compound, symmetry, system, functional, remark, result
Sn2HfC3, #156, -, MACE-MPA-0 (machine-learned potential), -, formation energy 0.44 eV per atom
AuGaS2, I-42d, on the lattice of AgGaS2, B1WC, -, theoretical smallest direct gap 0.881 eV
RbCdYF6, P312, -, r2SCANh, -, theoretical band gap 6.86 eV
Cu2CdSiSe4, Pmn21, +2.25% shear strain between [100] and [001], GLLB-SC, -, theoretical band gap 1.51 eV
MoSrF6, #149, -, DFT-PBEsol, -, largest spin moment on one atom 1.234 μB
ordered TiNiCuIn0.5Al0.5, #115, on the lattice of Ti2Pt2Cu2InAl, DFT-PBEsol, -, resistivity from phonons at 300 K (in the basal plane) 50.34 μΩ cm; resistivity from phonons at 300 K (along c) 65.70 μΩ cm; electron-phonon coupling constant λ 0.371; electrons' mean free path at 300 K 3.693 nm
ordered Y3Zn2In0.5Ga0.5, #12, -, DFT-r2SCAN, without LO-TO splitting, highest zone-center phonon frequency 177 cm⁻¹
Ru2NbTi, #123, +3.6% shear strain between [100] and [001], HSE12, -, density of states within about 0.2 eV of the Fermi level 0.393 states/eV per atom; mean Fermi velocity 6.025 10⁵ m/s; energy relative to the unstrained cell 6.582 meV/atom; shear stress 3.955 GPa
Ag3RuSc4, #123, -, DFT-r2SCAN, -, volume 19.0 Å³ per atom
BiSnIn, #216, -, MS2, -, formation energy 0.10 eV per atom
Ag2CaTe2, #164, -, WC, -, elastic constant C44 9.79 GPa
FeInB2O6, #148, -, DFT-r2SCAN, not the ground state; without LO-TO splitting, highest zone-center phonon frequency 1230 cm⁻¹